{"compound": "TaTiC₂(110) surface", "space_group": "P4/mmm, No. 123", "system": "8.8 Å film", "method": "DFT (r2SCAN)", "near-Fermi-level density of states (DOS, window half-width ≈ 0.2 eV) [states/eV per atom]": 0.213}
{"compound": "In₄AsN₃", "space_group": "P4̄3m, No. 215", "system": "neutral V_{In} center, 32-atom cell, from the pure elements", "method": "DFT (PBEsol)", "energy of formation [eV]": 1.54}
{"compound": "In3GaN4", "space_group": "P3m1", "system": "neutral Ga vacancy, 32-atom cell, from the pure elements", "method": "DFT (r2SCAN)", "remark": "doubtful: it includes the strain energy of another functional's geometry", "energy of formation [eV]": 5.98}
{"compound": "ordered CdS₀.₈Se₀.₂(112̄0) surface", "space_group": "R3m, No. 160", "system": "6.3 Å film", "method": "DFT (PBE)", "electron affinity χ [eV]": 4.17}